Within r2SCAN meta-GGA, an indium atom occupying a tungsten lattice site (6-fold site) in a sheet of WSTe (1/12 substitution) is found to have an electron affinity of 4.84 eV.

An iridium atom occupying a tin lattice site in tetragonal tin disulfide (I4<sub>1</sub>/amd, No. 141) (1/8 substitution) was studied in AM05 (remark: doubtful), where its net spin moment of the cell equals 0.327 μB and its largest spin moment on one atom equals 0.098 μB.

rhombohedral Ir<sub>3</sub>Sn<sub>4</sub> (R-3m, No. 166) was studied in r2SCAN meta-GGA, where its volume equals 20.3 Å³/atom.

Within TASK, a two-dimensional crystal of hexagonal KPb<sub>2</sub>C<sub>2</sub>O<sub>6</sub>F (P6<sub>3</sub>/mmc, No. 194) (2 ML) is found to have a hole mass (harmonic mean over directions) of 2.125 m_e.

Within PBEsol+DMFT, a sheet of Cu2MoCl6 (R-3) (2 layers) is found to have a largest lasting moment of a d shell in the paramagnet of 2.170 μB and a largest instantaneous moment of a d shell of 2.591 μB.

Within HSE06 hybrid DFT, a neutral sulfur vacancy defect (site 1 of 3) in orthorhombic CaPb<sub>4</sub>S<sub>5</sub> (Immm, No. 71) (30 atoms per supercell) is found to have a calculated widest gap near the Fermi level of 0.802 eV and a calculated gap between filled and empty levels of 0.802 eV.

A niobium atom occupying a tungsten lattice site in hexagonal Hf<sub>2</sub>W<sub>2</sub>C<sub>3</sub>Si (P6<sub>3</sub>/mmc, No. 194) (8.33% Nb-doped) was studied in GGA-PBEsol, where its density of states within about 0.4 eV of the Fermi level equals 0.348 states/eV per atom.

Within HSE06 hybrid DFT, W substituting for Ca in CaF2 (Pnma) (1 in 8) (remark: doubtful: it includes the strain energy of another functional's geometry) is found to have a substitution energy of 9.83 eV.

Within PET-MAD-S 1.6 (machine-learned potential), tetragonal ordered Cd<sub>0.5</sub>Zn<sub>0.5</sub>SnAs<sub>2</sub> (I-4, No. 82) is found to have a bulk modulus of 56 GPa.

Within GGA-PBEsol, a (0001) film of TaCo2Ni (about 12 Å thick (on the ordered crystal's own axes), with Ir for the outermost Co) is found to have a magnetic moment of 0.07 μB/atom.

Within r2SCAN meta-GGA, orthorhombic ordered Cd<sub>0.25</sub>Hg<sub>0.75</sub>Te (Pmn2<sub>1</sub>, No. 31) is found to have a volume of 35.6 Å³/atom.

A gold atom occupying a nickel lattice site (site 6 of 6) in orthorhombic Ni<sub>6</sub>Cu<sub>7</sub>Al (Amm2, No. 38) (8.33% Au-doped) was studied in GGA-PBEsol, where its density of states within about 0.4 eV of the Fermi level equals 0.895 states/eV per atom, its spin polarisation near the Fermi level equals -7.21 %, its net spin moment of the cell equals 0.752 μB and its largest spin moment on one atom equals 0.188 μB.

orthorhombic Cu<sub>2</sub>InSn(100) surface (Pmmn, No. 59) (thickness t = 8.2 Å) was studied in GGA-PBEsol, where its work function equals 4.49 eV.

Within HISS, Ca2Au3Bi (P6/mmm) (remark: doubtful) is found to have a density of states within about 0.4 eV of the Fermi level of 0.280 states/eV per atom.

A ruthenium atom occupying a tin lattice site in tetragonal strontium orthostannate (P4<sub>2</sub>/ncm, No. 138) (1/4 substitution) was studied in HSE06 hybrid DFT, where its calculated gap between filled and empty levels equals 2.006 eV, its net spin moment of the cell equals 2 μB and its largest spin moment on one atom equals 1.304 μB.

A tin atom occupying an iridium lattice site in rhombohedral Sr<sub>4</sub>IrO<sub>6</sub> (R-3c, No. 167) (1/4 substitution) was studied in CAM-B3LYP, where its net spin moment of the cell equals 3 μB.

Within optPBE-vdW, an iridium atom occupying a tin lattice site in A15 Ta<sub>3</sub>Sn (1/8 substitution) is found to have a density of states within about 0.4 eV of the Fermi level of 0.946 states/eV per atom.

A neutral gallium vacancy defect (12-fold site) in tetragonal UCoGa<sub>5</sub> (P4/mmm, No. 123) (28 atoms per supercell) was studied in r2SCAN meta-GGA, where its density of states within about 0.4 eV of the Fermi level equals 0.548 states/eV per atom, its spin polarisation near the Fermi level equals 25.35 %, its net spin moment of the cell equals 7.677 μB and its largest spin moment on one atom equals 2.078 μB.

A neutral Sr interstitial in Sr8Sb5S (I-4) (28-atom cell, from the pure elements) was studied in r2SCAN meta-GGA, where its formation energy equals -0.19 eV.

The (010) surface of MgY2F8 (C2/m) (10.5 Å film) was studied in HSE06 hybrid DFT, where its calculated band gap equals 8.26 eV.

Within HSE06 hybrid DFT, neutral V_Fe in RuFeTe4 (No. 10) (cell size N_atoms = 24) is found to have a calculated widest gap near the Fermi level of 0.676 eV and a calculated gap between filled and empty levels of 0.000 eV.

Within GGA-PBEsol, cubic Mg<sub>2</sub>Rh<sub>6</sub>C (Fm-3m, No. 225) is found to have a density of states within about 0.4 eV of the Fermi level of 0.750 states/eV per atom.

zircon-type hafnium silicate(110) surface (thickness t = 9.3 Å) was studied in GGA-PBEsol, where its electron affinity equals 3.40 eV.

Within HSE06 hybrid DFT, orthorhombic Fe<sub>2</sub>CoPtB<sub>2</sub> (Fmm2, No. 42) (remark: doubtful: it includes the strain energy of another functional's geometry) is found to have a formation energy of -0.13 eV/atom.